DFT results

crystal  symmetry  system  functional  remark  result  experiment
FeRu  Pm-3m  -  r²SCAN+rVV10  doubtful  shear modulus (Hill average) 106.7 GPa; Young's modulus (Hill average) 278.2 GPa; elastic constant C11 339.4 GPa; elastic constant C12 185.1 GPa; elastic constant C44 132.6 GPa; Poisson's ratio (Hill average) 0.304  -
SrCaAsCl  Pmmm  -  GGA-PBEsol  -  shear modulus (Hill average) 27.08 GPa; Young's modulus (Hill average) 66.08 GPa; Poisson's ratio (Hill average) 0.220; longitudinal speed of sound in a polycrystal 4.586 km/s; transverse speed of sound in a polycrystal 2.747 km/s; elastic Debye temperature 299.6 K  -
GaAl2As3  I-4m2  -  GFN1-xTB (tight binding)  -  shear modulus (Hill average) 28.41 GPa; Young's modulus (Hill average) 74.16 GPa  -
Fe  Fm-3m  -  SevenNet-0 (machine-learned potential)  -  shear modulus (Hill average) 53.96 GPa; Young's modulus (Hill average) 108.1 GPa; elastic constant C11 48.51 GPa; elastic constant C12 29.99 GPa; elastic constant C44 138.6 GPa; Poisson's ratio (Hill average) 0.002  Fe (bcc, Im-3m): Young's modulus = 197 GPa; Fe (α, Im-3m): shear modulus = 82 GPa (293 K); Fe (α, bcc, Im-3m): Poisson's ratio = 0.28
CdGaAlSe4  I-4  -  SevenNet-0 (machine-learned potential)  -  shear modulus (Hill average) 15.41 GPa; Young's modulus (Hill average) 39.13 GPa; elastic constant C11 39.75 GPa; elastic constant C12 19.95 GPa; elastic constant C13 23.12 GPa; elastic constant C33 43.31 GPa  -
Cd2Sn2S3Te  P3m1  -  PET-OMat-S (machine-learned potential)  -  shear modulus (Hill average) 5.02 GPa; Young's modulus (Hill average) 14.32 GPa; elastic constant C11 45.12 GPa; elastic constant C12 42.28 GPa; elastic constant C13 20.10 GPa; elastic constant C33 44.17 GPa  -
ScIn3C3  P63/mmc  -  GGA-PBE  -  shear modulus (Hill average) 67.18 GPa; Young's modulus (Hill average) 167.8 GPa; elastic constant C11 234.2 GPa; elastic constant C12 103.0 GPa; elastic constant C13 51.53 GPa  -
Fe3Pd4Pt  I4/mmm  -  EAM (force field)  -  shear modulus (Hill average) 61.56 GPa; Young's modulus (Hill average) 166.2 GPa; elastic constant C11 237.3 GPa; elastic constant C12 163.2 GPa; elastic constant C13 160.5 GPa; elastic constant C33 218.8 GPa  -
Ti3AlSi  Pm-3m  -  MACE-MPA-0 (machine-learned potential)  -  shear modulus (Hill average) 46.50 GPa; Young's modulus (Hill average) 120.5 GPa; elastic constant C11 261.7 GPa; elastic constant C12 16.18 GPa; elastic constant C44 20.94 GPa  -
RuMo3Si8  Cmmm  -  PET-OMat-S (machine-learned potential)  -  shear modulus (Hill average) 110.5 GPa; Young's modulus (Hill average) 271.3 GPa  -
ScTi3N4  Pm-3m  on the lattice of ScAl3N4  PET-OMat-S (machine-learned potential)  -  shear modulus (Hill average) 188.0 GPa; Young's modulus (Hill average) 472.7 GPa; elastic constant C11 667.2 GPa; elastic constant C12 152.5 GPa; elastic constant C44 152.1 GPa  -
BaAl2ZrO6  P4/mmm  -  PET-OMat-S (machine-learned potential)  -  shear modulus (Hill average) 114.5 GPa; Young's modulus (Hill average) 284.6 GPa; elastic constant C11 297.7 GPa; elastic constant C12 159.6 GPa; elastic constant C13 107.2 GPa; elastic constant C33 315.4 GPa  -
In2PSb  P3m1  -  PET-OMAD-S (machine-learned potential)  -  shear modulus (Hill average) 22.04 GPa; Young's modulus (Hill average) 57.66 GPa; elastic constant C11 77.81 GPa; elastic constant C12 37.92 GPa; elastic constant C13 29.34 GPa; elastic constant C33 103.7 GPa  -
Au4Cd  R-3m  -  PET-MAD-S 1.6 (machine-learned potential)  -  shear modulus (Hill average) 14.29 GPa; Young's modulus (Hill average) 41.08 GPa; elastic constant C11 121.5 GPa; elastic constant C12 97.20 GPa; elastic constant C13 100.6 GPa; elastic constant C33 148.8 GPa  -
YSc2N3  P-3m1  -  GGA-PBE  doubtful  shear modulus (Hill average) 137.1 GPa; Young's modulus (Hill average) 328.7 GPa; elastic constant C11 364.0 GPa; elastic constant C12 93.19 GPa; elastic constant C13 84.41 GPa; elastic constant C33 382.6 GPa  -
TiTaO4  I-4m2  -  MACE-MPA-0 (machine-learned potential)  -  shear modulus (Hill average) 20.39 GPa; Young's modulus (Hill average) 57.99 GPa; elastic constant C11 208.9 GPa; elastic constant C12 204.5 GPa; elastic constant C13 87.14 GPa; elastic constant C33 108.8 GPa  -